Simulation summary

Pnma SrCaSi(001) on Cmc21 Rb2Se3(110) was studied in r2SCAN+rVV10, where its work of separation equals 1.03 J/m², its shortest distance across equals 2.36 Å and its interface dipole equals -0.910 eV. Y₂C₃(100) on Mo₂N(001) was studied in r2SCAN+rVV10, where its work of separation equals 2.29 J/m², its shortest distance across equals 1.96 Å and its contact potential equals -1.10 eV. Within r2SCAN+rVV10, P63/mmc K3P(10-10) on Pm-3m SrTiO3(110), fit 2 is found to have a work of separation of 0.476 J/m², a shortest distance across of 2.71 Å and an interface dipole of -1.92 eV. Within r2SCAN+rVV10, HfB₂(101̄1) on AgInS₂(101) (remark: this method failed a lab check: work of separation) is found to have a work of separation of 1.74 J/m².